transition-state theory with Eckart tunneling on PW6B95-D3(BJ)//ωB97X-D3(BJ) predicts that the gas-phase silylation HfCl4 + Si2Cl6 → Hf(SiCl3)Cl3 + SiCl4 (remark: not checked against measurements) has a log10 rate constant (cm3 molecule-1 s-1, 100 °C, high-P limit) of -38.3, a log10 rate constant (cm3 molecule-1 s-1, 200 °C, high-P limit) of -33.5, a log10 rate constant (cm3 molecule-1 s-1, 300 °C, high-P limit) of -30.2 and a log10 rate constant (cm3 molecule-1 s-1, 400 °C, high-P limit) of -27.9.

transition-state theory with Eckart tunneling on PBE0-D3(BJ)//ωB97X-D3(BJ) predicts that the gas-phase protolysis SiH2I2 + CH3CH(CH3)OH → SiH2IOCH(CH3)2 + HI (remark: the same calculation in ωB97M-V missed its lab check on rates) has a log10 rate constant (cm3 molecule-1 s-1, 100 °C, high-P limit) of -17.6, a log10 rate constant (cm3 molecule-1 s-1, 200 °C, high-P limit) of -17.2, a log10 rate constant (cm3 molecule-1 s-1, 300 °C, high-P limit) of -16.9 and a log10 rate constant (cm3 molecule-1 s-1, 400 °C, high-P limit) of -16.7.

transition-state theory with Eckart tunneling on PBE0-D3(BJ)//ωB97X-D3(BJ) gives the gas-phase protolysis W((CH3)3CN)2(N(CH3)2)2 + CH3OH → W((CH3)3CN)2(N(CH3)2)(CH3O) + HN(CH3)2 (remark: the same calculation in ωB97M-V missed its lab check on rates) a log10 rate constant (cm3 molecule-1 s-1, 100 °C, high-P limit) of -16.6, a log10 rate constant (cm3 molecule-1 s-1, 200 °C, high-P limit) of -16.4, a log10 rate constant (cm3 molecule-1 s-1, 300 °C, high-P limit) of -16.2 and a log10 rate constant (cm3 molecule-1 s-1, 400 °C, high-P limit) of -16.0.

transition-state theory with Eckart tunneling on CCSD(T)//ωB97X-D3(BJ) gives the gas-phase formation of SiCl2F2 and HCl from SiCl3F and HF by protonolysis (remark: the same calculation in ωB97M-V missed its lab check on rates) a log10 rate constant (cm3 molecule-1 s-1, 100 °C, high-P limit) of -31.0, a log10 rate constant (cm3 molecule-1 s-1, 200 °C, high-P limit) of -27.2, a log10 rate constant (cm3 molecule-1 s-1, 300 °C, high-P limit) of -24.7 and a log10 rate constant (cm3 molecule-1 s-1, 400 °C, high-P limit) of -22.9.